Relaxed structures from a DFT study of Cu on Zn's site at the threading edge (a-type) dislocation in ZnO (P63mc)

They can include metastable forms and reference structures, such as a clean host or a free molecule. Learned potentials proposed many of the starting structures, and made any amorphous part.

The defect in the dipole's cell (CuO340Zn339, net moment 1 μB), relaxed in r2SCAN:
680
Lattice="27.3351 0 0 1.646 28.0585 -0.0001 0 0 10.4225" pbc="T T T"
Zn 24.531 14.086 0.006
Cu 24.526 19.49 0.355
O 6.569 8.882 1.949
O 12.341 9.228 1.94
O 9.402 9.27 1.932
O 7.782 12.003 1.942
O 13.96 11.973 1.946
O 10.883 12.123 1.949
O 23.045 17.037 1.947
O 26.017 17.012 1.943
O 21.808 20.178 1.937
O 27.249 20.157 1.932
O 2.931 20.353 1.947
O 22.854 0.175 1.98
O 26.235 0.199 1.978
O 2.335 0.331 1.977
O 19.475 0.253 1.979
O 16.049 0.439 1.98
O 5.789 0.513 1.978
O 12.62 0.63 1.985
O 9.222 0.657 1.984
O 0.593 2.943 1.974
O 21.177 2.921 1.976
O 24.544 2.891 1.975
O 17.793 3.034 1.977
O 4.019 3.08 1.975
O 14.363 3.24 1.982
O 7.475 3.289 1.982
O 10.919 3.456 1.997
O 22.883 5.637 1.972
O 26.213 5.641 1.971
O 2.231 5.722 1.969
O 19.55 5.71 1.971
O 5.628 5.892 1.969
O 16.185 5.862 1.972
O 12.746 6.145 1.985
O 9.091 6.201 1.986
O 24.542 8.438 1.965
O 21.361 8.49 1.965
O 27.727 8.491 1.963
O 3.532 8.647 1.959
O 18.227 8.638 1.961
O 15.184 8.851 1.954
O 22.985 11.3 1.961
O 26.088 11.297 1.961
O 1.824 11.452 1.957
O 19.918 11.455 1.959
O 4.833 11.701 1.952
O 16.907 11.686 1.955
O 24.532 14.119 1.959
O 27.573 14.244 1.952
O 21.496 14.259 1.955
O 3.229 14.526 1.952
O 18.504 14.525 1.955
O 6.223 14.78 1.951
O 15.512 14.763 1.954
O 9.309 14.926 1.955
O 12.443 14.919 1.956
O 1.63 17.342 1.953
O 20.095 17.357 1.956
O 4.642 17.576 1.955
O 17.084 17.572 1.957
O 7.73 17.72 1.959
O 14.009 17.715 1.96
O 10.872 17.766 1.961
O 18.782 20.366 1.951
O 6.063 20.477 1.956
O 9.261 20.546 1.961
O 12.474 20.549 1.962
O 15.661 20.484 1.959
O 24.499 22.734 1.988
O 21.004 22.919 1.981
O 28 22.884 1.981
O 4.121 23.092 1.969
O 17.574 23.131 1.971
O 7.511 23.226 1.969
O 14.212 23.248 1.971
O 10.866 23.28 1.971
O 22.812 25.527 1.983
O 26.188 25.506 1.983
O 2.293 25.644 1.978
O 19.381 25.709 1.979
O 5.748 25.827 1.974
O 15.953 25.902 1.978
O 9.17 25.962 1.976
O 12.561 25.987 1.978
O 24.544 20.014 2.104
Zn 26.272 21.831 2.543
Zn 22.719 21.878 2.547
Zn 19.46 2.136 2.594
Zn 22.853 2.054 2.595
Zn 26.246 2.079 2.594
Zn 2.336 2.212 2.593
Zn 16.034 2.326 2.594
Zn 5.791 2.399 2.594
Zn 12.597 2.526 2.596
Zn 9.23 2.551 2.596
Zn 0.572 4.816 2.595
Zn 21.2 4.793 2.596
Zn 24.548 4.763 2.597
Zn 17.836 4.908 2.594
Zn 3.964 4.954 2.592
Zn 14.415 5.115 2.597
Zn 7.413 5.163 2.597
Zn 10.914 5.362 2.601
Zn 22.936 7.501 2.602
Zn 26.15 7.504 2.601
Zn 2.01 7.578 2.599
Zn 19.748 7.567 2.6
Zn 5.136 7.71 2.594
Zn 16.629 7.69 2.596
Zn 8.144 7.905 2.593
Zn 13.609 7.87 2.595
Zn 21.401 10.343 2.603
Zn 24.536 10.291 2.604
Zn 27.674 10.344 2.602
Zn 3.418 10.5 2.596
Zn 18.329 10.493 2.597
Zn 6.424 10.731 2.586
Zn 15.322 10.704 2.588
Zn 9.363 11.096 2.602
Zn 12.379 11.061 2.605
Zn 22.967 13.143 2.604
Zn 26.096 13.14 2.603
Zn 1.833 13.301 2.594
Zn 19.905 13.305 2.595
Zn 16.916 13.544 2.589
Zn 4.823 13.557 2.587
Zn 7.812 13.843 2.597
Zn 13.926 13.815 2.598
Zn 10.873 13.959 2.606
Zn 24.524 15.945 2.606
Zn 21.454 16.097 2.597
Zn 27.61 16.08 2.595
Zn 3.227 16.382 2.591
Zn 18.504 16.382 2.592
Zn 6.235 16.631 2.596
Zn 15.497 16.615 2.597
Zn 9.314 16.775 2.602
Zn 12.425 16.768 2.602
Zn 23.06 18.847 2.624
Zn 26.007 18.818 2.619
Zn 1.498 19.202 2.581
Zn 20.222 19.219 2.583
Zn 4.534 19.434 2.589
Zn 17.185 19.431 2.59
Zn 7.679 19.579 2.593
Zn 10.868 19.626 2.596
Zn 14.051 19.573 2.594
Zn 2.436 22.172 2.563
Zn 19.244 22.192 2.567
Zn 5.844 22.335 2.579
Zn 15.868 22.341 2.583
Zn 9.2 22.412 2.588
Zn 12.532 22.414 2.589
Zn 24.496 24.617 2.579
Zn 21.056 24.794 2.583
Zn 27.937 24.755 2.582
Zn 4.062 24.963 2.586
Zn 17.622 25.005 2.588
Zn 7.489 25.101 2.589
Zn 14.237 25.121 2.592
Zn 10.871 25.153 2.593
Zn 22.794 27.415 2.591
Zn 26.194 27.391 2.591
Zn 2.292 27.527 2.591
Zn 19.366 27.595 2.591
Zn 5.749 27.709 2.591
Zn 9.182 27.845 2.593
Zn 15.939 27.787 2.593
Zn 12.561 27.869 2.597
Zn 10.858 8.385 2.777
O 8.125 7.904 4.547
O 9.383 11.046 4.549
O 22.853 2.071 4.584
O 26.246 2.099 4.582
O 2.336 2.238 4.58
O 19.46 2.154 4.584
O 16.033 2.344 4.585
O 5.791 2.421 4.584
O 12.6 2.529 4.592
O 9.227 2.554 4.591
O 0.569 4.835 4.576
O 21.202 4.808 4.578
O 24.548 4.778 4.577
O 17.838 4.923 4.578
O 3.961 4.973 4.575
O 14.413 5.13 4.586
O 7.418 5.182 4.585
O 10.919 5.323 4.603
O 22.937 7.507 4.57
O 26.148 7.512 4.569
O 2.005 7.583 4.564
O 19.751 7.57 4.566
O 5.129 7.712 4.556
O 16.632 7.689 4.56
O 13.616 7.868 4.553
O 10.845 8.062 4.611
O 21.397 10.34 4.567
O 24.535 10.292 4.568
O 27.676 10.342 4.565
O 3.424 10.493 4.561
O 18.322 10.483 4.563
O 6.43 10.731 4.553
O 15.313 10.699 4.557
O 12.355 11.004 4.554
O 22.962 13.137 4.565
O 26.099 13.134 4.564
O 1.845 13.289 4.558
O 19.892 13.292 4.56
O 4.835 13.548 4.557
O 16.902 13.532 4.56
O 7.829 13.822 4.556
O 13.908 13.791 4.559
O 10.873 13.933 4.559
O 24.524 15.934 4.56
O 21.444 16.079 4.556
O 27.619 16.065 4.554
O 3.231 16.372 4.56
O 18.5 16.371 4.562
O 6.243 16.617 4.563
O 15.488 16.599 4.564
O 9.318 16.762 4.565
O 12.421 16.753 4.566
O 23.047 18.812 4.556
O 26.013 18.786 4.551
O 1.496 19.193 4.552
O 20.223 19.208 4.556
O 4.537 19.421 4.564
O 17.182 19.417 4.566
O 7.681 19.571 4.567
O 10.868 19.62 4.569
O 14.049 19.564 4.569
O 22.672 21.901 4.591
O 26.325 21.866 4.593
O 2.456 22.176 4.574
O 19.227 22.192 4.576
O 5.85 22.34 4.574
O 15.863 22.344 4.576
O 9.201 22.418 4.575
O 12.531 22.419 4.576
O 24.495 24.604 4.595
O 21.052 24.814 4.584
O 27.942 24.78 4.584
O 4.064 24.985 4.579
O 17.621 25.02 4.581
O 7.488 25.118 4.579
O 14.236 25.134 4.581
O 10.87 25.167 4.58
O 22.794 27.427 4.589
O 26.193 27.404 4.588
O 2.294 27.553 4.583
O 19.365 27.616 4.585
O 5.749 27.734 4.582
O 15.939 27.802 4.585
O 9.18 27.861 4.584
O 12.56 27.883 4.586
Zn 9.146 6.249 5.146
Zn 22.853 0.188 5.202
Zn 26.233 0.215 5.198
Zn 19.476 0.268 5.198
Zn 2.334 0.356 5.197
Zn 5.79 0.538 5.197
Zn 16.049 0.458 5.197
Zn 12.621 0.64 5.199
Zn 9.221 0.667 5.199
Zn 21.176 2.934 5.199
Zn 24.544 2.905 5.199
Zn 0.592 2.96 5.195
Zn 17.791 3.049 5.195
Zn 4.021 3.102 5.192
Zn 7.48 3.313 5.191
Zn 14.36 3.258 5.192
Zn 10.918 3.438 5.195
Zn 22.882 5.642 5.196
Zn 26.215 5.646 5.195
Zn 2.237 5.727 5.186
Zn 19.545 5.713 5.19
Zn 5.648 5.899 5.168
Zn 16.17 5.865 5.175
Zn 12.707 6.17 5.154
Zn 24.542 8.432 5.203
Zn 21.36 8.482 5.202
Zn 27.727 8.483 5.2
Zn 3.529 8.635 5.196
Zn 18.228 8.626 5.198
Zn 15.192 8.842 5.194
Zn 6.554 8.878 5.191
Zn 9.407 9.229 5.202
Zn 12.319 9.178 5.21
Zn 22.98 11.287 5.21
Zn 26.091 11.285 5.209
Zn 1.832 11.438 5.202
Zn 19.908 11.44 5.203
Zn 4.837 11.692 5.194
Zn 16.901 11.675 5.196
Zn 13.944 11.949 5.197
Zn 7.793 11.983 5.195
Zn 10.882 12.105 5.207
Zn 24.531 14.096 5.213
Zn 21.477 14.237 5.208
Zn 27.591 14.224 5.207
Zn 3.243 14.516 5.194
Zn 18.489 14.513 5.195
Zn 15.497 14.748 5.2
Zn 6.236 14.767 5.198
Zn 9.313 14.918 5.205
Zn 12.437 14.909 5.206
Zn 23.025 16.984 5.226
Zn 26.037 16.964 5.225
Zn 1.64 17.344 5.191
Zn 20.084 17.356 5.193
Zn 4.65 17.568 5.202
Zn 17.075 17.563 5.203
Zn 7.733 17.717 5.206
Zn 14.005 17.711 5.208
Zn 10.872 17.765 5.208
Zn 21.794 20.185 5.214
Zn 27.259 20.163 5.214
Zn 2.933 20.357 5.202
Zn 18.779 20.366 5.204
Zn 6.063 20.484 5.203
Zn 15.661 20.487 5.205
Zn 9.26 20.554 5.206
Zn 12.474 20.555 5.206
Zn 24.501 22.702 5.209
Zn 20.999 22.939 5.196
Zn 28.006 22.906 5.196
Zn 4.119 23.112 5.197
Zn 17.577 23.146 5.198
Zn 7.509 23.244 5.199
Zn 10.866 23.295 5.201
Zn 14.214 23.262 5.201
Zn 22.818 25.53 5.199
Zn 26.182 25.509 5.2
Zn 2.291 25.667 5.198
Zn 19.382 25.727 5.198
Zn 5.746 25.852 5.198
Zn 15.954 25.918 5.199
Zn 9.169 25.98 5.199
Zn 12.561 26.003 5.2
Zn 24.539 19.704 5.326
O 9.402 9.27 7.143
O 22.854 0.176 7.191
O 26.235 0.2 7.189
O 2.335 0.331 7.187
O 19.474 0.254 7.191
O 16.049 0.439 7.191
O 5.789 0.513 7.189
O 12.62 0.63 7.196
O 9.222 0.657 7.195
O 0.593 2.943 7.186
O 21.177 2.922 7.187
O 24.544 2.892 7.187
O 17.793 3.035 7.188
O 4.019 3.081 7.186
O 14.363 3.24 7.193
O 7.475 3.289 7.193
O 10.919 3.456 7.208
O 22.883 5.638 7.183
O 26.213 5.641 7.182
O 2.23 5.723 7.181
O 19.55 5.711 7.183
O 5.627 5.892 7.181
O 16.186 5.862 7.183
O 12.745 6.145 7.196
O 9.091 6.2 7.197
O 24.542 8.439 7.177
O 21.361 8.491 7.176
O 27.727 8.492 7.175
O 3.531 8.648 7.17
O 18.227 8.639 7.173
O 6.569 8.882 7.16
O 15.184 8.851 7.165
O 12.341 9.228 7.152
O 22.986 11.303 7.173
O 26.088 11.3 7.172
O 1.823 11.453 7.169
O 19.919 11.457 7.171
O 4.833 11.701 7.163
O 16.907 11.686 7.166
O 7.782 12.003 7.154
O 13.96 11.973 7.157
O 10.883 12.123 7.16
O 24.532 14.126 7.167
O 21.497 14.265 7.168
O 27.572 14.25 7.166
O 3.229 14.525 7.164
O 18.503 14.524 7.166
O 6.223 14.78 7.163
O 15.512 14.763 7.165
O 9.309 14.926 7.167
O 12.443 14.919 7.168
O 26.014 17.031 7.17
O 23.048 17.054 7.172
O 1.634 17.343 7.16
O 20.091 17.358 7.163
O 4.644 17.575 7.167
O 17.083 17.572 7.169
O 7.73 17.72 7.17
O 14.009 17.715 7.171
O 10.872 17.766 7.172
O 24.543 20.021 7.159
O 21.789 20.189 7.17
O 27.267 20.166 7.168
O 2.932 20.351 7.166
O 18.781 20.364 7.168
O 6.064 20.477 7.17
O 9.261 20.547 7.174
O 12.474 20.549 7.174
O 15.66 20.484 7.172
O 24.498 22.747 7.208
O 21 22.926 7.183
O 28.004 22.891 7.181
O 4.121 23.091 7.18
O 17.575 23.131 7.182
O 7.511 23.226 7.18
O 14.212 23.248 7.182
O 10.866 23.28 7.182
O 22.813 25.53 7.195
O 26.188 25.508 7.194
O 2.294 25.646 7.188
O 19.38 25.711 7.189
O 5.747 25.827 7.186
O 15.953 25.902 7.189
O 9.17 25.961 7.187
O 12.561 25.987 7.189
Zn 26.278 21.844 7.749
Zn 19.46 2.137 7.805
Zn 22.853 2.054 7.806
Zn 26.246 2.08 7.805
Zn 2.336 2.213 7.804
Zn 16.033 2.326 7.805
Zn 5.791 2.399 7.805
Zn 12.597 2.526 7.807
Zn 9.23 2.551 7.808
Zn 0.572 4.817 7.806
Zn 21.2 4.794 7.807
Zn 24.548 4.763 7.808
Zn 17.836 4.909 7.805
Zn 3.964 4.954 7.804
Zn 14.415 5.115 7.808
Zn 7.413 5.163 7.808
Zn 10.914 5.361 7.812
Zn 22.936 7.502 7.813
Zn 26.15 7.505 7.812
Zn 2.01 7.579 7.81
Zn 19.749 7.568 7.811
Zn 5.136 7.71 7.806
Zn 16.629 7.69 7.808
Zn 8.144 7.905 7.804
Zn 13.609 7.87 7.807
Zn 21.402 10.345 7.814
Zn 24.536 10.293 7.815
Zn 27.673 10.346 7.813
Zn 3.417 10.501 7.807
Zn 18.33 10.494 7.809
Zn 6.424 10.731 7.797
Zn 15.323 10.703 7.8
Zn 9.363 11.096 7.813
Zn 12.379 11.06 7.816
Zn 22.969 13.147 7.814
Zn 26.093 13.144 7.813
Zn 1.831 13.303 7.805
Zn 19.907 13.307 7.807
Zn 16.916 13.543 7.801
Zn 4.823 13.556 7.799
Zn 7.813 13.843 7.809
Zn 13.926 13.815 7.809
Zn 10.874 13.959 7.817
Zn 24.524 15.952 7.818
Zn 21.457 16.107 7.804
Zn 27.608 16.09 7.803
Zn 3.228 16.381 7.8
Zn 18.504 16.382 7.802
Zn 6.236 16.63 7.807
Zn 15.496 16.614 7.808
Zn 9.314 16.775 7.813
Zn 12.425 16.767 7.813
Zn 23.109 18.891 7.802
Zn 25.956 18.861 7.801
Zn 1.502 19.192 7.806
Zn 20.218 19.211 7.807
Zn 4.537 19.433 7.802
Zn 17.183 19.429 7.804
Zn 7.68 19.579 7.805
Zn 10.868 19.625 7.808
Zn 14.05 19.573 7.807
Zn 22.712 21.89 7.755
Zn 2.433 22.171 7.773
Zn 19.247 22.191 7.778
Zn 5.843 22.335 7.791
Zn 15.869 22.342 7.794
Zn 9.2 22.413 7.8
Zn 12.532 22.414 7.801
Zn 24.496 24.627 7.808
Zn 21.055 24.797 7.797
Zn 27.938 24.757 7.796
Zn 4.061 24.963 7.798
Zn 17.623 25.005 7.799
Zn 7.488 25.101 7.801
Zn 14.237 25.121 7.804
Zn 10.871 25.153 7.805
Zn 22.793 27.417 7.804
Zn 26.194 27.393 7.804
Zn 2.293 27.528 7.802
Zn 19.366 27.596 7.802
Zn 5.749 27.709 7.802
Zn 9.182 27.845 7.804
Zn 15.939 27.787 7.804
Zn 12.561 27.869 7.808
Zn 10.858 8.384 7.988
O 23.127 18.813 9.744
O 25.918 18.795 9.744
O 22.853 2.069 9.795
O 26.246 2.099 9.793
O 2.336 2.239 9.792
O 19.461 2.152 9.795
O 16.032 2.345 9.797
O 5.791 2.421 9.795
O 12.6 2.529 9.803
O 9.227 2.554 9.802
O 0.569 4.834 9.787
O 21.202 4.807 9.789
O 24.548 4.778 9.789
O 17.838 4.923 9.789
O 3.962 4.974 9.787
O 14.413 5.131 9.797
O 7.418 5.182 9.796
O 10.919 5.323 9.814
O 22.937 7.507 9.781
O 26.148 7.511 9.78
O 2.006 7.583 9.775
O 19.75 7.57 9.777
O 5.129 7.713 9.768
O 16.632 7.689 9.771
O 8.125 7.904 9.759
O 13.616 7.868 9.765
O 10.845 8.062 9.822
O 21.395 10.339 9.777
O 24.535 10.291 9.779
O 27.677 10.341 9.776
O 3.423 10.494 9.772
O 18.322 10.484 9.774
O 6.43 10.732 9.764
O 15.313 10.7 9.768
O 9.383 11.047 9.76
O 12.355 11.004 9.766
O 22.961 13.133 9.775
O 26.1 13.132 9.774
O 1.843 13.291 9.77
O 19.892 13.293 9.772
O 4.834 13.55 9.769
O 16.903 13.534 9.771
O 7.828 13.823 9.768
O 13.909 13.792 9.771
O 10.873 13.934 9.771
O 24.523 15.918 9.77
O 21.444 16.08 9.765
O 27.616 16.068 9.763
O 3.223 16.376 9.771
O 18.505 16.374 9.773
O 6.24 16.618 9.774
O 15.491 16.6 9.776
O 9.317 16.762 9.776
O 12.422 16.754 9.777
O 1.44 19.194 9.777
O 20.271 19.208 9.78
O 4.515 19.421 9.777
O 17.201 19.417 9.779
O 7.674 19.572 9.78
O 10.867 19.62 9.782
O 14.055 19.565 9.781
O 22.652 21.934 9.79
O 26.353 21.909 9.787
O 2.457 22.178 9.784
O 19.227 22.193 9.786
O 5.849 22.338 9.785
O 15.863 22.342 9.787
O 9.201 22.417 9.787
O 12.531 22.418 9.787
O 24.496 24.593 9.816
O 21.048 24.82 9.797
O 27.948 24.789 9.796
O 4.065 24.985 9.791
O 17.62 25.02 9.793
O 7.489 25.117 9.791
O 14.236 25.133 9.792
O 10.87 25.166 9.792
O 22.794 27.424 9.801
O 26.192 27.402 9.8
O 2.295 27.556 9.794
O 19.363 27.618 9.796
O 5.75 27.734 9.793
O 15.938 27.802 9.797
O 9.18 27.861 9.795
O 12.56 27.882 9.798
Zn 22.853 0.186 10.413
Zn 26.232 0.213 10.409
Zn 19.476 0.265 10.409
Zn 2.336 0.357 10.408
Zn 5.791 0.538 10.409
Zn 16.048 0.459 10.409
Zn 12.62 0.64 10.41
Zn 9.221 0.667 10.41
Zn 21.177 2.934 10.41
Zn 24.543 2.904 10.41
Zn 0.592 2.959 10.407
Zn 17.791 3.049 10.406
Zn 4.022 3.103 10.404
Zn 7.48 3.313 10.402
Zn 14.359 3.258 10.404
Zn 10.918 3.438 10.407
Zn 22.881 5.641 10.407
Zn 26.215 5.646 10.406
Zn 2.237 5.727 10.397
Zn 19.545 5.713 10.401
Zn 5.648 5.899 10.379
Zn 16.17 5.865 10.386
Zn 9.146 6.249 10.357
Zn 12.707 6.17 10.366
Zn 24.542 8.431 10.415
Zn 21.359 8.481 10.413
Zn 27.727 8.483 10.412
Zn 3.528 8.636 10.407
Zn 18.228 8.626 10.409
Zn 15.192 8.843 10.405
Zn 6.554 8.878 10.402
Zn 9.407 9.23 10.414
Zn 12.319 9.179 10.421
Zn 22.979 11.284 10.421
Zn 26.092 11.283 10.42
Zn 1.831 11.439 10.413
Zn 19.908 11.441 10.414
Zn 4.836 11.693 10.405
Zn 16.901 11.675 10.407
Zn 13.945 11.949 10.408
Zn 7.793 11.984 10.406
Zn 10.882 12.106 10.418
Zn 21.479 14.236 10.417
Zn 27.588 14.225 10.416
Zn 3.241 14.518 10.405
Zn 18.49 14.515 10.406
Zn 15.498 14.748 10.411
Zn 6.235 14.768 10.41
Zn 9.313 14.918 10.417
Zn 12.437 14.91 10.418
Zn 23.026 16.98 10.418
Zn 26.031 16.964 10.415
Zn 1.634 17.345 10.41
Zn 20.088 17.356 10.411
Zn 4.646 17.569 10.413
Zn 17.078 17.563 10.415
Zn 7.731 17.717 10.418
Zn 14.006 17.711 10.419
Zn 10.871 17.765 10.42
Zn 21.866 20.192 10.395
Zn 27.178 20.176 10.393
Zn 2.9 20.351 10.407
Zn 18.808 20.362 10.409
Zn 6.049 20.48 10.413
Zn 15.672 20.484 10.415
Zn 9.257 20.553 10.416
Zn 12.477 20.554 10.417
Zn 24.505 22.657 10.402
Zn 20.997 22.944 10.412
Zn 28.012 22.914 10.412
Zn 4.119 23.11 10.408
Zn 17.578 23.144 10.409
Zn 7.508 23.242 10.411
Zn 10.866 23.293 10.412
Zn 14.215 23.26 10.412
Zn 22.82 25.523 10.409
Zn 26.18 25.503 10.409
Zn 2.295 25.671 10.41
Zn 19.379 25.73 10.41
Zn 5.747 25.852 10.409
Zn 15.954 25.918 10.41
Zn 9.169 25.979 10.41
Zn 12.561 26.002 10.411
